Simulation summary

When a-SiO2-ZnO (40 mol% ZnO, balance SiO2) is calculated with DFT-r2SCAN (remark: a learned potential made the glass), the εs is 6.33.
We ran DFT-r2SCAN on a-Si0.8B0.2OxNy (N/(N+O) = 0.26) (remark: a learned potential made the glass) and found that its εs is 4.55.
When a-Ge40Se39Te21 is calculated with DFT-r2SCAN (remark: a learned potential made the glass), the εs is 16.0.
When amorphous Sn77Ga13Si10 oxide is calculated with DFT-r2SCAN (remark: a learned potential made the glass), the εs is 13.9.
We ran DFT-r2SCAN on amorphous Hf48Al29Zr23 oxide (remark: a learned potential made the glass) and found that its εs is 18.8.
We ran DFT-r2SCAN on a-Al2O3-La2O3-HfO2 (31.7 mol% Al2O3 and 27 mol% La2O3, balance HfO2) (remark: a learned potential made the glass) and found that its εs is 16.5.
We ran DFT-r2SCAN on a-Hf0.77Mg0.23OxNy (N/(N+O) = 0.05) (remark: a learned potential made the glass) and found that its εs is 18.1.
We ran DFT-r2SCAN on a-As17Ge26Se18Te39 (remark: a learned potential made the glass) and found that its εs is 20.0.
When a-SiO2-HfO2-Al2O3 (42 mol% HfO2 and 13.6 mol% Al2O3, balance SiO2) is calculated with DFT-r2SCAN (remark: a learned potential made the glass), the εs is 9.16.
When a-SiO2-MgO (35 mol% MgO, balance SiO2) is calculated with DFT-r2SCAN (remark: a learned potential made the glass), the εs is 5.98.
When amorphous La50Nb50 oxide is calculated with DFT-r2SCAN (remark: a learned potential made the glass), the εs is 23.3.
When amorphous Sn80In14Zr6 oxide is calculated with DFT-r2SCAN (remark: a learned potential made the glass), the εs is 13.9.